Calculations on C6H4N8O3 (C2/c, No. 15) with hybrid DFT (HSE06) yield a computed least direct gap of 3.72 eV and a computed band gap with spin-orbit coupling of 3.57 eV. Calculations on In2Au2Pd3 (C2/m, No. 12) with DFT (r2SCAN) yield a states at the Fermi level per eV per atom of its element (Pd 4d) of 0.28, a states at the Fermi level per eV per atom of its element (Au 5d) of 0.11, a states at the Fermi level per eV per atom of its element (In 5s) of 0.12 and a states at the Fermi level per eV per atom of its element (In 5p) of 0.37. With DFT (r2SCAN), we obtain for HfTe3O8 (Ia-3, No. 206) a mean Bader charge (Hf) of 2.79 e, a mean Bader charge (Te) of 2.44 e and a mean Bader charge (O) of -1.26 e. With r2SCAN+rVV10, we obtain for the 193Ir Mössbauer spectrum of IrF5 (C2/c) an isomer shift against Ir metal (Ir) of -0.75 mm/s. With r2SCAN+rVV10, we obtain for SnAu2BaTe4 (I222, No. 23) a bulk modulus of 26 GPa. Calculations on ZnCu8La3 (P3m1, No. 156) with DFT (r2SCAN) yield a formation energy of -0.10 eV per atom. Calculations on P2Se7 (P-1, No. 2) with r2SCAN+rVV10 yield a distance to the next valence band of 0.10 eV. Calculations on Sn2Pd5LaCa (P4/mmm, No. 123) with DFT (r2SCAN) yield a mean interband ε2 from 800 to 2500 nm of 27. Calculations on LiPuBr5 (C2/c) with r2SCAN+rVV10 yield a net magnetic moment of 0.57 μB per atom. With r2SCAN+rVV10, we obtain for C16H12CdN6S4 (P21/c, No. 14) a bulk over shear modulus of 2.35, a longitudinal sound speed of 3.61 km/s, a transverse sound speed of 1.88 km/s, a mean sound speed of 2.11 km/s, a Debye temperature of 271 K and a minimum lattice thermal conductivity of 0.77 W/(m K). Calculations on RuIn2I8 (C2/m, No. 12) with r2SCAN+rVV10 yield an electron mass (along b) of 0.54 m_e, an electron mass (at 3° from a) of 0.66 m_e and an electron mass (at 3° from the normal to the ab plane) of 2.2 m_e. Calculations on PaLiNaS3 (P21/m, No. 11) with r2SCAN shifted to the HSE06 gap yield a refractive index at long wavelengths of 2.19, an electronic permittivity of 4.79, a refractive index at 589 nm of 2.44, a birefringence at long wavelengths of 0.162, a birefringence at 589 nm of 0.295 and an onset of direct absorption at 1 per μm of 2.14 eV. With DFT (r2SCAN), we obtain for RbK2TcO4 (I-42m) an electron mass (in the ab plane) of 1.7 m_e and an electron mass (along c) of 3.7 m_e. Calculations on AcNa4O4 (C2/m, No. 12) with DFT (r2SCAN) yield a computed band gap with spin-orbit coupling of 0.00 eV. With DFT (r2SCAN), we obtain for hexagonal AlPdY (P-62m, No. 189) a permittivity at 633 nm (ε1) of -2.1 and a permittivity at 633 nm (ε2) of 14. Calculations on Cs4HSeCl (I4mm, No. 107) with r2SCAN+rVV10 yield an electron density of states mass of 0.45 m_e, an effective density of conduction states at 300 K of 7.7e+18 per cm³, a distance to the next conduction band of 0.55 eV, a hole mass of 2.3 m_e, a hole density of states mass of 3.4 m_e and an effective density of valence states at 300 K of 1.6e+20 per cm³. Calculations on CoZrSc2 (Cmcm, No. 63) with DFT (r2SCAN) yield a formation energy of -0.12 eV per atom. With DFT (r2SCAN), we obtain for RuLa2Ca (C2/m, No. 12) a mean interband ε2 from 800 to 2500 nm of 37. With DFT (r2SCAN), we obtain for SnPd8Te2 (C2/m, No. 12) a reflectance (450 nm) of 53 %, a reflectance (550 nm) of 59 %, a reflectance (633 nm) of 63 % and a reflectance (650 nm) of 63 %. Calculations on Ba4SbAsBr2 (P2/m, No. 10) with r2SCAN+rVV10 yield a formation energy of -1.83 eV per atom. With DFT (r2SCAN), we obtain for GaPd6Sr2Ge (C2/m, No. 12) a states at the Fermi level of 0.31 per eV per atom. With r2SCAN+rVV10, we obtain for FeLuCsS3 (Cmcm, No. 63) a mean Bader basin volume (Cs) of 36.1 Å³, a mean Bader basin volume (Lu) of 13.5 Å³, a mean Bader basin volume (Fe) of 12.4 Å³ and a mean Bader basin volume (S) of 30.6 Å³. Calculations on GaMnF5 (C2/c, No. 15) with r2SCAN+U yield a largest spin moment within a sphere of 4.20 μB. With DFT (r2SCAN), we obtain for CoScB (Pnma, No. 62) a unscreened plasma energy of free electrons of 3.45 eV, a least unscreened plasma energy over polarisations of 1.15 eV, a lowest plasmon of 8.58 eV, a sunlight absorbed by an opaque piece of 45 %, a daylight through a 10 nm film of 24 % and a width of hyperbolic range of 0.11 eV.